DFT results

| formula | case | method | remark | result |
|---|---|---|---|---|
| bcc W(110)/melt-quenched TaN/bcc W(110) junction with a TaN thickness of about 10 Å | ground state among 3 small samples only, first-named layer at the bottom, close-packed rows parallel across the stack | r2SCAN meta-GGA | a learned potential made the glass | bottom W net Bader charge per unit interface area 2.4 e/nm²; areal Bader charge density of the TaN -5.4 e/nm²; Q$_{Bader}$/A of the upper W 3.0 e/nm² |
| bcc W(110) / 1 atomic plane of bcc Ta(110) / bcc W(110) junction | listed bottom to top, strain ≤ 2.7%, close-packed rows parallel | r2SCAN meta-GGA | an idealized interface | bottom W net Bader charge per unit interface area -3.3 e/nm²; net charge per unit area of the Ta from Bader analysis 6.6 e/nm²; Q$_{Bader}$/A of the upper W -3.3 e/nm² |
| bcc W(110) / Pd3Si-terminated Fe2P-type Pd2Si(0001) junction | layers listed bottom to top, 21:4 commensurate supercell, up to 1.9% strain, close-packed directions misaligned by 14° between successive crystals | r2SCAN meta-GGA | an idealized interface | bottom W net Bader charge per unit interface area 3.1 e/nm²; Bader-partitioned net charge per unit area of the upper Pd$_2$Si -3.1 e/nm² |
| the bcc W(110) / one sheet of 2H-TaS2 / bcc W(110) junction | listed from the bottom up, matched at 11:8:11 surface cells, strained by up to 2%, each crystal's close-packed rows turned from the last one's by 11° then 11°, taking the sheet's zigzag rows | r²SCAN+rVV10 | an idealized interface | bottom W net Bader charge per unit interface area 3.4 e/nm²; net Bader charge per area of the 2H-TaS2 -6.9 e/nm²; Q$_{Bader}$/A of the upper W 3.4 e/nm² |
| bcc W(110) / 6 atomic planes of Ta-terminated anti-CdI2-type Ta2N(0001) / bcc W(110) junction | layers bottom-up, 9:8:9 surface cells, max. strain 2.1%, close-packed directions parallel | r2SCAN meta-GGA | an idealized interface | bottom W net Bader charge per unit interface area -2.7 e/nm²; areal Bader charge density of the Ta$_2$N 5.4 e/nm²; Q$_{Bader}$/A of the upper W -2.7 e/nm² |
| bcc W(110)/melt-quenched W$_2$C/bcc W(110) junction with a W$_2$C thickness of about 10 Å | ground state among 3 small samples only, first-named layer at the bottom, close-packed rows parallel across the stack | r2SCAN meta-GGA | a learned potential made the glass; the film has reacted with the leads | bottom W net Bader charge per unit interface area 2.8 e/nm²; areal Bader charge density of the W$_2$C -5.7 e/nm²; Q$_{Bader}$/A of the upper W 2.9 e/nm² |
| bcc W(110) / 1 atomic plane of hcp Ti(0001) / bcc W(110) junction | layers bottom-up, 15:14:15 surface cells, max. strain 1.3%, close-packed directions parallel | r2SCAN meta-GGA | an idealized interface; a layer is distorted or partly rebuilt | bottom W net Bader charge per unit interface area -6.8 e/nm²; net charge per unit area of the Ti from Bader analysis 13.7 e/nm²; Q$_{Bader}$/A of the upper W -6.8 e/nm² |
| the bcc W(110) / Mo-terminated A15 Mo3Si(001) junction | listed from the bottom up, matched at 20:6 surface cells, strained by up to 1.7%, each crystal's close-packed rows turned from the last one's by 10° | r2SCAN meta-GGA | an idealized interface; a lower structure may exist | bottom W net Bader charge per unit interface area -0.3 e/nm²; Bader-partitioned net charge per unit area of the upper Mo$_3$Si 0.3 e/nm² |
| bcc W(110) / Al-terminated θ-CuAl2(110) junction | layers listed bottom to top, 11:4 commensurate supercell, up to 2.3% strain, close-packed directions misaligned by 13° between successive crystals | r2SCAN meta-GGA | an idealized interface; a lower structure may exist | bottom W net Bader charge per unit interface area -5.5 e/nm²; Bader-partitioned net charge per unit area of the upper CuAl$_2$ 5.5 e/nm² |